Task: estimate the PBEsol result for Ti2AgCu [P4mm, No. 99] (remark: without LO-TO splitting).
Answer: top zone-centre optical mode 305 cm-1

Q: What does r²SCAN give for NbTa4Mo [P3m1, No. 156]?
A: The mean atomic volume is 17.6 Å^3/atom.

Q: What does HSE06 give for CaLu2SnO6 [R3, No. 146]?
A: The theoretical Eg^dir is 5.166 eV.

Task: estimate the SevenNet-0 (machine-learned potential) result for CaOs2Al3 [P4/mmm, No. 123] (remark: without LO-TO splitting).
Answer: top zone-centre optical mode 364 cm-1

Task: estimate the HSE06 result for Na2HgBr3Cl [Cm, No. 8].
Answer: mean atomic volume 32.6 Å^3/atom

Task: estimate the PBEsol result for Ga4NP2Sb [P-4m2, No. 115].
Answer: mean atomic volume 19.3 Å^3/atom

Q: What does LDA give for ScAgSSe [R3m]?
A: The ΔEf is -1.21 eV/atom.

Task: estimate the r²SCAN result for Cs2TiI2Br4 [I4/mmm, No. 139].
Answer: ΔEf -1.75 eV/atom

Q: What does r²SCAN give for Ca2PtN2 [I4/mmm, No. 139]?
A: The ΔEf is -0.83 eV/atom.

Q: What does EAM (force field) give for Zr6PtPd [Pm-3, No. 200]?
A: The modulus of rigidity (Hill average) is 18.03 GPa, the isotropic Young's modulus in the Voigt–Reuss–Hill (VRH) scheme is 51.31 GPa, the elastic tensor component C11 is 200.9 GPa, the elastic tensor component C12 is 65.99 GPa, the elastic tensor component C44 is 4.12 GPa and the isotropic Poisson ratio (VRH) is 0.423.

Q: What does PBEsol+D3 give for PNO2F6 [Cmmm] (at 1 GPa) (remark: doubtful: it relaxed to a cell whose proportions differ from the given one's by over 8%)?
A: The lowest ω_opt(Γ) (< 0 if imaginary) is -56.31 cm-1.

Task: estimate the PBEsol result for Hf3W3Ge2Si [P-62m, No. 189].
Answer: elastic tensor component C33 269.0 GPa, elastic tensor component C44 122.5 GPa, isotropic Poisson ratio (VRH) 0.296, longitudinal sound velocity vl (polycrystalline) 4.810 km s⁻¹, aggregate shear-wave velocity VS 2.589 km s⁻¹ and θD from elastic constants 338.0 K